| Compound | Space group | Theory | Remark | ΔH_mix relative to LiSrN (P42/mmc) and LiPbN (P42/mmc) [meV/atom] |
|---|---|---|---|---|
| Li4SrPb3N4 | I-42m | vdW-DF-C09 | doubtful: the cell and its end members may not have kept one structure | -6.862 |